Calculated properties

When Y on Hf's site next to interstitial Cu in monoclinic HfO2 (space group P21/c) (charge 0, atom: O with 1 Cu at 1.96 Å, 2 Hf at 2.11 to 2.12 Å and 1 Y at 2.32 Å, 2.0 Å from the defect) is calculated with PBEsol ΔSCF on r²SCAN geometries (remark: such values missed their lab check), the ΔEB(O 1s) relative to the same site in the perfect lattice is 0.16 eV and the ΔEB(O 1s) relative to the perfect-crystal O site average is -0.08 eV.